Simulation summary

Crystal; Symmetry; Theory; Remark; ΔE_f [eV atom⁻¹]
tetragonal Cs₂ZnSnTe₄; I4̄2m; WC; doubtful: it includes the strain energy of another functional's geometry; -0.61
tetragonal ZrFeNiSi₂; I4̄m2; r²SCAN; -; -0.66